Task: estimate the r2SCAN molecular dynamics result for the recoil ejection of O from the surface of fluorinated bixbyite In2O3(111), with 10.1 F per nm² (kick along the outward normal to the O atom, which has 4 O-In bonds to the surface and lies 2.36 Å below the highest atom, 1.78 nm² cell at 0 K, one trajectory after a recoil of 8.522 eV).
Answer: rise of the O (at 5.37 fs) 0.54 Å, rise of the O (at 11.05 fs) 1.07 Å, rise of the O (at 16.34 fs) 1.52 Å, rise of the O (at 24.33 fs) 2.04 Å, rise of the O (at 35.29 fs) 2.57 Å and rise of the O (at 49.17 fs) 3.08 Å